Simulation summary

A Ni substitutional on Al (Ni_Al) in wurtzite AlN (charge +1, spin 1, about C3v symmetry, nucleus: Ni with 4 N at 1.89 to 1.93 Å, part of the defect and with the most spin) was studied in PBEsol on HSE06 geometries (remark: transition-metal guests' couplings missed their lab check; may be spin-contaminated; much of the isotropic part may be the PAW potential's error; the orbital term is left out, and may be large), where its ⁶¹Ni isotropic hyperfine coupling constant a_iso equals 34.9 MHz. A Ni substitutional on Y (Ni_Y) in cubic Y2O3 (Ia-3) (charge -2, spin 1/2, on the Y site with 6 O at a mean 2.28 Å, about C1 symmetry, nucleus: Ni with 3 O at 2.01 to 2.06 Å, part of the defect and with the most spin) was studied in DD-PBE0 on HSE06 geometries (remark: transition-metal guests' couplings missed their lab check; much of the isotropic part may be the PAW potential's error; the orbital term is left out, and may be large), where its ⁶¹Ni isotropic hyperfine coupling constant a_iso equals 154 MHz. A Ni substitutional on Ti (Ni_Ti) in anatase TiO2 (I4_1/amd) (charge +2, spin 1, about C2 symmetry, nucleus: Ni with 6 O at 1.84 to 1.86 Å, part of the defect, 1.84 Å from the atom with the most spin) was studied in HSE (remark: transition-metal guests' couplings missed their lab check; a lower, rearranged state exists), where its ⁶¹Ni isotropic hyperfine coupling constant a_iso equals 18.1 MHz and its b(⁶¹Ni) (A∥ = a_iso + 2b) equals 3.35 MHz. Within HSE, Ni on Si's site in 3C-SiC (F-43m) (3C polytype, charge 0, spin 1, about Cs symmetry, nucleus: Ni with 4 C at 1.95 to 1.96 Å, part of the defect and with the most spin) (remark: transition-metal guests' couplings missed their lab check; much of the isotropic part may be the PAW potential's error; the orbital term is left out, and may be large) is found to have a ⁶¹Ni isotropic hyperfine coupling constant a_iso of 35.4 MHz.